{"compound": "InAl4P5", "space_group": "I-4", "system": "(100) surface, 8.8 Å film", "method": "HSE06", "calculated direct gap Eg,dir [eV]": 1.131}
{"compound": "(10-10) Al3Ga2RuSc3 surface", "space_group": "P-62m", "system": "5.7 Å thick layer", "method": "PBEsol+DMFT", "maximum long-time d-shell magnetic moment in the paramagnetic phase [μ_B]": 0.069, "highest instantaneous on-site magnetic moment of the d electrons [μ_B]": 1.422, "quasiparticle mass renormalization": 1.008}
{"compound": "Zr2C", "space_group": "C2/m", "system": "Cl substituting for C, 1 in 12", "method": "r2SCAN-L", "remark": "doubtful: it includes the strain energy of another functional's geometry", "substitution energy [eV]": 1.13}
{"compound": "CoAuS2", "space_group": "P6_3/mmc", "system": "substitutional Ir impurity at the Co site (Ir_Co), 1/8 substitution", "method": "HSE06", "substitution energy [eV]": 0.06}
{"compound": "(010) orthorhombic NiMnGe surface", "system": "5.4 Å thick layer", "method": "PBEsol+DMFT", "maximum long-time d-shell magnetic moment in the paramagnetic phase [μ_B]": 3.769, "highest instantaneous on-site magnetic moment of the d electrons [μ_B]": 3.870}
{"compound": "BaSr2Ga2Al3", "space_group": "P63/mmc", "system": "Tl substituting for Ga, 1 in 8", "method": "PBEsol", "DOS near EF (about ±0.4 eV) [states/eV per atom]": 0.456}
{"compound": "HfMoGe", "space_group": "Pnma", "system": "(001) surface, 12.4 Å film", "method": "rev-vdW-DF2", "vacuum work function [eV]": 4.45}
{"compound": "Sc3S4", "space_group": "I4/mmm", "system": "neutral S vacancy (V_S) (4-fold site), Sc-rich limit, 35-atom supercell", "method": "TM", "remark": "doubtful: it includes the strain energy of another functional's geometry", "defect formation energy [eV]": 0.94}
{"compound": "(100) BaSiTe3 surface", "space_group": "P-1", "system": "5.6 Å thick layer", "method": "PBEsol+D3(BJ)", "calculated direct gap Eg,dir [eV]": 1.342}
{"compound": "Hf3ZrRh2", "space_group": "P4/mmm", "system": "(110) surface, 6.9 Å film", "method": "r2SCAN", "DOS near EF (about ±0.2 eV) [states/eV per atom]": 0.795}
{"compound": "(100) Ga3V surface", "space_group": "I4/mmm", "system": "5.5 Å thick layer", "method": "PET-OMat-S (machine-learned potential)", "surface formation energy [J m⁻²]": 1.31}
{"compound": "RhCoNiAl3", "space_group": "P3m1", "method": "r2SCAN", "magnetic moment [μ_B/atom]": 0.24}